First-principles data

According to HSE06, K on the Zn site in wurtzite zinc oxide (charge 0, spin 1/2, about Cs symmetry, nucleus: Zn with 4 O at 1.93 to 2.04 Å, 2.04 Å from the atom with the most spin, mean of 2 alike) has a ⁶⁷Zn quadrupolar coupling constant C_Q of 26.2 MHz, a η of 0.15, a net spin within the atom's Voronoi cell of 0.001 electrons, a s-orbital spin population in the atom's PAW sphere of -0.004 electrons, a p-orbital spin population in the atom's PAW sphere of -0.007 electrons and a d-orbital spin population in the atom's PAW sphere of 0.011 electrons.
According to PBEsol on HSE06 geometries, Zn on the Sn site complexed with F on the O site in rutile tin dioxide in P4₂/mnm (charge 0, spin 1/2, about Cs symmetry, nucleus: Zn with 4 O at 1.97 to 2.08 Å, part of the defect, 2.3 Å from the atom with the most spin) has a ⁶⁷Zn quadrupolar coupling constant C_Q of 20.6 MHz and a net spin within the atom's Voronoi cell of -0.004 electrons.
At the PBEsol on HSE06 geometries level, Fe on Ga's site next to Zn on Ga's site in wurtzite GaN in P63mc (charge -1, spin 5/2, about Cs symmetry, nucleus: Zn with 4 N at 2.02 to 2.03 Å, part of the defect, 3.17 Å from the atom with the most spin) shows a ⁶⁷Zn quadrupolar coupling constant C_Q of 4.49 MHz and a net spin within the atom's Voronoi cell of 0.021 electrons.
At the HSE06 level, Zn on the Al site complexed with Ga on the Al site in w-aluminum nitride (charge +1, spin 1, about Cs symmetry, nucleus: Zn with 4 N at 1.92 to 2.15 Å, part of the defect, 2.15 Å from the atom with the most spin) shows a ⁶⁷Zn quadrupolar coupling constant C_Q of -42.8 MHz, a η of 0.57, a net spin within the atom's Voronoi cell of 0.100 electrons, a s-orbital spin population in the atom's PAW sphere of -0.030 electrons, a p-orbital spin population in the atom's PAW sphere of 0.050 electrons and a d-orbital spin population in the atom's PAW sphere of 0.091 electrons.
At the DD-PBE0 on HSE06 geometries level, antisite Zn on the Ga sublattice complexed with Li on the Zn site in IGZO (InGaZnO₄) in P2/m (Ga and Zn ordered in rows, charge -1, spin 1/2, about C1 symmetry, nucleus: Zn with 4 O at 1.97 to 1.99 Å, 1.97 Å from the atom with the most spin) shows a ⁶⁷Zn quadrupolar coupling constant C_Q of -4.92 MHz and a net spin within the atom's Voronoi cell of 0.000 electrons.
According to PBEsol on HSE06 geometries, Zn on the Ti site in antiferrodistortive strontium titanate (charge -1, spin 1/2, about C1 symmetry, nucleus: Zn with 6 O at 2.04 to 2.15 Å, part of the defect, 2.15 Å from the atom with the most spin) (remark: this charge is never the stable one; some of the distortion may be the host's own) has a ⁶⁷Zn quadrupolar coupling constant C_Q of 14.5 MHz and a net spin within the atom's Voronoi cell of 0.036 electrons.
According to r²SCAN on HSE06 geometries, a Li interstitial defect complexed with a substitutional Zn dopant in diamond cubic silicon (charge 0, spin 1/2, about C1 symmetry, nucleus: Zn with 4 Si at 2.31 to 2.50 Å and 1 Li at 2.38 Å, part of the defect, 2.5 Å from the atom with the most spin) (remark: probably depends on the cell's size) has a ⁶⁷Zn quadrupolar coupling constant C_Q of 25.9 MHz and a net spin within the atom's Voronoi cell of 0.071 electrons.